Computed values

GaAl3P3As (R3m), on the lattice of GaAl3P3Sb
functional: r2SCAN
remark: doubtful
electron effective mass: 0.35 m_0

Mg3CdZn2Se6 (Cm), on the lattice of Mg3CdZn2S6
functional: r2SCAN
electron effective mass: 0.19 m_0

Zn6S3Se2Te (R3m)
functional: PBEsol
remark: doubtful: the gap is so narrow that the bands may be inverted
electron effective mass: 0.11 m_0

WMo2Se6 (P-6m2)
functional: rMGGAC
remark: doubtful
electron effective mass: 0.61 m_0